DFT results

ordered Hf0.5Zr0.5O2 (Pc), oxygen–zirconium divacancy, O site, 1 Hf + 2 Zr neighbours at a mean 2.11 Å, net moment 0 μB at charge -2 and 1 μB at charge -3
functional: HSE06
remark: such barriers missed their lab check, and real ones can be far lower
classical electron-capture energy barrier from the crossing of the configuration-coordinate curves, initial charge -2: 0.07 eV
electron capture barrier from Marcus theory (initial charge state -2): 0.07 eV